At the r²SCAN+rVV10 level, RbTlHgBr4 [P2_1/m] shows a minimum Hg–Br interatomic distance of 2.58 Å, a minimum Tl–Br interatomic distance of 3.27 Å and a minimum Rb–Br interatomic distance of 3.41 Å.

At the DFT (r2SCAN) level, La4CoAu2 [C2/m] shows a minimum La–Co interatomic distance of 2.73 Å and a first-neighbor distance r(Au–Au) of 3.13 Å.

According to r²SCAN+rVV10, K2NaNbSe4 [I-42m] has a minimum Nb–Se interatomic distance of 2.42 Å, a minimum Na–Se interatomic distance of 2.94 Å and a minimum K–Se interatomic distance of 3.29 Å.

According to DFT (r2SCAN), SrIn2SnO6 [R3] has a minimum Sn–O interatomic distance of 2.09 Å, a minimum In–O interatomic distance of 2.11 Å and a minimum Sr–O interatomic distance of 2.39 Å.

At the DFT (r2SCAN) level, Sc6CO5 [C2/m] shows a minimum Sc–C interatomic distance of 2.19 Å and a minimum Sc–O interatomic distance of 2.24 Å.

According to DFT (r2SCAN), AgTi2(AsO4)3 [R-3c] has a minimum As–O interatomic distance of 1.67 Å, a minimum Ti–O interatomic distance of 1.90 Å and a minimum Ag–O interatomic distance of 2.50 Å.

At the DFT (r2SCAN) level, Cr4AlB6 MAB phase shows a first-neighbor distance r(B–B) of 1.70 Å, a minimum Cr–B interatomic distance of 2.14 Å and a minimum Al–B interatomic distance of 2.22 Å.

According to DFT (r2SCAN), Ca5Zr3F22 [P2_12_12] has a minimum Zr–F interatomic distance of 2.07 Å and a minimum Ca–F interatomic distance of 2.25 Å.

At the DFT (r2SCAN) level, PrAuSn [P6_3/mmc] shows a minimum Au–Sn interatomic distance of 2.71 Å and a minimum Pr–Au interatomic distance of 3.40 Å.

According to DFT (r2SCAN), PdTi2S4 [Fd-3m] has a minimum Pd–S interatomic distance of 2.33 Å and a minimum Ti–S interatomic distance of 2.45 Å.

According to DFT (r2SCAN), PuVO5 [C2/c] has a minimum V–O interatomic distance of 1.70 Å and a minimum Pu–O interatomic distance of 2.05 Å.

At the r²SCAN+rVV10 level, C9H10ClNO [P-1] shows a minimum H–N interatomic distance of 1.04 Å, a minimum C–H interatomic distance of 1.08 Å, a minimum C–O interatomic distance of 1.28 Å, a minimum C–N interatomic distance of 1.31 Å, a first-neighbor distance r(C–C) of 1.37 Å and a minimum C–Cl interatomic distance of 1.74 Å.

At the r²SCAN+rVV10 level, C15H12BrFN2O4 [P1] shows a minimum C–H interatomic distance of 1.08 Å, a minimum O–N interatomic distance of 1.21 Å, a minimum C–F interatomic distance of 1.37 Å, a first-neighbor distance r(C–C) of 1.39 Å and a minimum C–Br interatomic distance of 1.90 Å.

According to DFT (r2SCAN), SrCa5Ga6 [Cmmm] has a minimum Ca–Ga interatomic distance of 3.09 Å and a minimum Sr–Ga interatomic distance of 3.28 Å.

At the DFT (r2SCAN) level, Ca2MgPd3Ga4 [P-4m2] shows a minimum Pd–Ga interatomic distance of 2.50 Å, a minimum Mg–Ga interatomic distance of 2.67 Å and a minimum Ca–Pd interatomic distance of 3.17 Å.

According to DFT (r2SCAN), ScTiAs [I4/mmm] has a first-neighbor distance r(Ti–Ti) of 2.70 Å, a minimum Ti–As interatomic distance of 2.74 Å and a minimum Sc–As interatomic distance of 2.78 Å.

At the DFT (r2SCAN) level, YRuAl11 [C2/m] shows a first-neighbor distance r(Al–Al) of 2.59 Å, a minimum Ru–Al interatomic distance of 2.59 Å and a minimum Y–Al interatomic distance of 3.22 Å.

At the DFT (r2SCAN) level, La2Sc2O [P4/mmm] shows a minimum Sc–O interatomic distance of 2.10 Å, a minimum La–O interatomic distance of 2.68 Å and a minimum La–Sc interatomic distance of 3.41 Å.

According to r²SCAN+rVV10, Hg3SiO2F6 [P-3m1] has a minimum Si–F interatomic distance of 1.70 Å and a minimum Hg–O interatomic distance of 2.05 Å.

At the r²SCAN+U level, Li2MnCl6 [P2_1/c] shows a minimum Mn–Cl interatomic distance of 2.28 Å and a minimum Li–Cl interatomic distance of 2.45 Å.

At the r²SCAN+U level, K2Cr2SnO6 [C2/m] shows a minimum Cr–O interatomic distance of 2.02 Å, a minimum Sn–O interatomic distance of 2.07 Å and a minimum K–O interatomic distance of 2.66 Å.

At the DFT (r2SCAN) level, Yb4Rh7As6 [Im-3m] shows a minimum Rh–As interatomic distance of 2.56 Å and a minimum Yb–Rh interatomic distance of 2.94 Å.

At the DFT (r2SCAN) level, RbBiF4 [Pmmn] shows a minimum Bi–F interatomic distance of 2.15 Å and a minimum Rb–F interatomic distance of 2.77 Å.

At the r²SCAN+rVV10 level, In4PbBi3 [I4/mcm] shows a minimum Pb–Bi interatomic distance of 3.22 Å and a first-neighbor distance r(In–In) of 3.29 Å.